Computed values

slab model of the tetragonal HfO2 (001) surface (P42/nmc, free-standing, 6 cation layers), indexed using lattice parameters 3.6, 3.6 and 5.2 Å, applied biaxial strain of -1.5%, nothing adsorbed | r2SCAN+rVV10 (remark: not checked against measurements) | effective coordination number in cation layer 1 from the surface, averaged over both faces 4.7 | effective coordination number in cation layer 2 from the surface, averaged over both faces 5.9 | effective coordination number in cation layer 3 from the surface, averaged over both faces 6.3
M-phase (P21/c) ZrO2 (111) film with 3 layers of metal ions and vacuum on both sides, zero adsorbate coverage | r2SCAN+rVV10 (remark: not checked against measurements) | effective coordination number in cation layer 1 from the surface, averaged over both faces 5.5 | effective coordination number in cation layer 2 from the surface, averaged over both faces 6.7
M-phase (P21/c) Hf0.5Zr0.5O2 (001) film with 6 layers of metal ions and vacuum on both sides, alternating Hf/Zr layers, coverage of 1 HCl per 27 Å² surface cell on each side | r2SCAN+rVV10 (remark: not checked against measurements; sensitive to the arrangement of H) | effective CN in cation plane 1, counted from the surface of higher vacuum energy 5.5 | effective CN in cation plane 2, counted from the surface of higher vacuum energy 6.7 | effective CN in cation plane 3, counted from the surface of higher vacuum energy 6.7 | effective CN in cation plane 4, counted from the surface of higher vacuum energy 6.7 | effective CN in cation plane 5, counted from the surface of higher vacuum energy 6.7 | effective CN in cation plane 6, counted from the surface of higher vacuum energy 5.5